SnPb5Se4S2 (P2/m) by r²SCAN → volume 28 Å³ per atom
CsInBr3 (R-3), neutral Cs vacancy, 30-atom cell, from the pure elements by r²SCAN → formation energy 4.0 eV
V2Ti6CN3 (Cm) by PBEsol+DMFT → largest lasting moment of a d shell in the paramagnet 0.302 μB, largest instantaneous moment of a d shell 1.883 μB
RuOsP4 (110) (P2/m), 7.5 Å thin film by r²SCAN → theoretical band gap 0.0 eV